Computed values

Zr5Sn (space group Cmmm, orthorhombic) by r2SCAN → volume 22.7 Å³ per atom